Computed values

Crystal; Symmetry; Functional; Remark; Highest polar LO phonon frequency [cm⁻¹]
CdZr4(PO4)6; R-3; DFT (r2SCAN); -; 1266
AuInS₂; Ibam, orthorhombic; r2SCAN and r2SCAN+rVV10; -; 334
CaC2O4; Pmna; DFT (r2SCAN); -; 1735
Cu2MgO4; I41/amd; DFT (r2SCAN); -; 744
pyrochlore Lu₂Ti₂O₇; -; DFT (r2SCAN); has imaginary modes; 729
orthorhombic KCdF3; Pnma; DFT (r2SCAN); -; 461
Ca2Al2O5; Ima2; DFT (r2SCAN); -; 900
SnVO₄; Cmmm, orthorhombic; r2SCAN+U and HSE06; -; 854
CrPS₄; C2/m, monoclinic; r2SCAN+rVV10 and PBEsol+U; -; 618
Mn₂ZrF₈; I4̄, tetragonal; r2SCAN+U and HSE06; -; 625
NiRe2O8; C2/m; r2SCAN+U+rVV10 and HSE06; -; 1039
YI₃; R3̄, rhombohedral; r2SCAN and r2SCAN+rVV10; -; 209
Na₂C₂O₄N₈·3H₂O; C2, monoclinic; DFT (r2SCAN); -; 3712
rhombohedral La₂NiMnO₆; R3̄, rhombohedral; PBEsol+U; -; 672
YNbRh2Sb2; Pmn21; DFT (r2SCAN); -; 264
CdBe₄Te₅; I4̄m2, tetragonal; r2SCAN and r2SCAN+rVV10; -; 504
WMo3Te2Se6; P3m1; r2SCAN and r2SCAN+rVV10; -; 350
gamma-MnS; P6₃mc, hexagonal; r2SCAN and HSE06; -; 350
MgGa₂O₄; R3m, rhombohedral; DFT (r2SCAN); -; 729
ZrAsO₄; Cm, monoclinic; DFT (r2SCAN); -; 990
RbAu(IO3)4; C2; DFT (r2SCAN); -; 830
CaBe₂As₂; P3̄m1, trigonal; DFT (r2SCAN); -; 501
BiAs₃Se₆; P2₁/m, monoclinic; r2SCAN and r2SCAN+rVV10; -; 259
CsAl(NH₂)₄; P4/n, tetragonal; r2SCAN and r2SCAN+rVV10; -; 3559
AgSbSe2F6; C2/c; DFT (r2SCAN); -; 675
K5Te3; I4/m; r2SCAN and r2SCAN+rVV10; -; 159
Ca₂InGaS₅; Cmc2₁, orthorhombic; DFT (r2SCAN); -; 415
SmSI; R3̄m, rhombohedral; r2SCAN and r2SCAN+rVV10; -; 311
ScGeTaO6; P42nm; DFT (r2SCAN); -; 818
SeO₂; Cc, monoclinic; r2SCAN and r2SCAN+rVV10; -; 974
Ba₂VO₄; P2₁/c, monoclinic; r2SCAN+U and HSE06; -; 801
SrCrTeO₆; P3̄1c, trigonal; r2SCAN and HSE06; -; 727